Simulation summary

We ran PBEsol on Ag<sub>3</sub>RhHf<sub>2</sub> in P4mm and found that its average volume per atom is 17 Å^3/atom.